First-principles data

crystal  space group  system  method  remark  result
Hg2SSe  No. 26  -  PET-OMat-S (machine-learned potential)  -  volume 28.9 Å³/atom
YInN2  P4/mmm  -  PBEsol  without LO-TO splitting  highest zone-center phonon 463 cm-1
In6P5As  C222  -2.4% biaxial strain in the (001) plane  PBE  -  volume 26.3 Å³/atom
lithium zinc phosphide  No. 216  biaxial ε∥ = +1%, (001) plane  PBE  doubtful: the result may have an error that comes from the set-up or the analysis  electron effective mass 0.33 m_e